Calculated properties

| Crystal | Space group | Case | Method | Remark | Result | measured |
|---|---|---|---|---|---|---|
| TiHfCN | R3m | -1.5% uniaxial strain along [0001] | PET-OMAD-S (machine-learned potential) | - | energy difference ΔE with respect to the unstrained lattice 2.851 meV/atom; tension-positive uniaxial stress -5.668 GPa | - |
| Fe2SbO5 | I41/amd | - | PBEsol | - | net magnetic moment μ 0.00 Bohr magnetons per atom | - |
| GaP | - | -1.2% biaxial strain in the (001) plane | PBE | - | effective mass of electrons 0.31 m0 | unstrained GaP (F-43m): electron mass 0.35 m_e (298 K) |
| trigonal Sn3SeTe2 | No. 164 | - | r2SCAN | - | mean atomic volume 30.6 Å³ per atom | - |
| Ge5SiN8 | I-4 | +1.5% biaxial strain in the (001) plane | MACE-MPA-0+D3(BJ) (machine-learned potential) | - | mean atomic volume 11.4 Å³ per atom | - |
| cubic BP | - | +0.75% biaxial strain in the (001) plane | GW (G0W0@PBEsol) | - | calculated band gap 1.78 eV | unstrained BP (zinc blende, F-43m): band gap 2.0 eV |
| cubic double perovskite WZnBa2O6 | - | -2.4% uniaxial strain along [110] | HSE06@PBE | - | calculated band gap 4.79 eV | - |
| trigonal CrTa5N6 | No. 162 | - | SevenNet-l3i5 (machine-learned potential) | without LO-TO splitting | ω_max(Γ) 600 1/cm | - |